Calculated properties

| formula | space group | system | theory | remark | result |
|---|---|---|---|---|---|
| rhombohedral Bi2Te3 | R-3m | Au on Bi's site | r²SCAN+rVV10 | this charge state isn't settled | Bader charge of the Au atom in charge state +2 -0.17 e; Bader charge of the Au atom in charge state 0 -0.16 e; Bader charge of the Au atom in charge state -2 -0.26 e |
| As2Se3 | C2/m | Au on As's site, on the 4i site with 3 Se neighbours at a mean 2.47 Å | r²SCAN+rVV10 | - | Bader charge of the Au atom in charge state +2 0.19 e; Bader charge of the Au atom in charge state 0 0.16 e; Bader charge of the Au atom in charge state -2 -0.02 e |
| corundum-type gallium sesquioxide | - | Au interstitial (Au_i) | DFT-r2SCAN | - | Bader charge of the Au atom in charge state +1 0.34 e; Bader charge of the Au atom in charge state -1 -0.30 e |